When Cd2SSe (P3m1) is calculated with CHGNet 0.3.0 (machine-learned potential), the average volume per atom is 28.0 Å³/atom.
When monoclinic nickel diphosphide (ε_biax = -0.8% in the (100) plane) is calculated with DFT (PBEsol) (remark: without LO-TO splitting), the ω_max(Γ) is 474 1/cm.